| Formula | Case | Theory | Remark | Height of the monolayer's topmost atom above that of the uncoated surface, excluding hydrogen atoms [Å] |
|---|---|---|---|---|
| (110) face of bare tantalum | ordered monolayer of the carboxylic acid C13H10O2 (R-COOH → RCOO* + ½ H2, R = biphenyl-4-yl), 3.72 molecules per nm², 2 per cell | rev-vdW-DF2 | this kind of calculation missed its lab check; a carboxylate has bent over, and binds through its carbon too | 9.5 |